{"formula": "amorphous phase of In-Ga-Zn-O with 2:1:2 cation stoichiometry", "case": "H atom (of a hydroxyl; nearest O at 0.989 and 1.76 Å; its O has Ga at 1.92 Å (which has 4 O), In at 2.15 Å (6 O)) at an O vacancy holding two H (charge +2; as one H on metal and a hydroxyl; the missing O was bonded to 1 In, 1 Ga and 1 Zn; nearest metals Ga at 1.7 Å, In at 2.3 Å, Zn at 2.4 Å, In at 3.3 Å and Zn at 3.4 Å)", "xc": "r2SCAN meta-GGA", "remark": "such values missed their lab check, which had only other elements; a learned potential made the glass", "C_Q (e²qQ/h) of ²H [MHz]": 0.220, "EFG tensor asymmetry": 0.09}